First-principles data

1. SiH2(NHtBu)2 adsorbed on hydroxylated wurtzite ZnO(0001), with 5.6 bridging OH per nm², coverage 0.69 per nm², intact: r2SCAN+rVV10 (remark: the slab has an unscreened polarization field; a bond of the surface opens) maximum change in C–N bond length upon adsorption 0.045 Å